Computed values

Task: estimate the ωB97X-D3(BJ) result for the gas-phase protolysis NbF5 + CH3C(O)OH → Nb(CH3C(O)O)F4 + HF.
Answer: singlet TS entropy relative to isolated reactants (T = 298 K, p = 1 bar) -178.7 J/(mol K) and ZPVE term in the enthalpy barrier for the singlet channel with respect to infinitely separated reactants 0.4 kJ/mol

Q: What does r2SCAN+rVV10 give for a 5-atom In nanocluster on a single-layer 1T-SnS$_{2}$ nanosheet (lowest form found, unreacted with the surface) (remark: this method missed its lab check)?
A: The E$_{b}$ = [n E$_{adatom}$/slab − E$_{cluster}$/slab − (n − 1) E$_{slab}$]/n is -0.17 eV, the E$_{detach}$ (one atom to an isolated adatom) is -0.32 eV, the E$_{b}$/n relative to isolated gas-phase atoms (positive = bound) is 2.19 eV and the dissociation energy into adsorbed 3-atom and 2-atom clusters is -0.32 eV.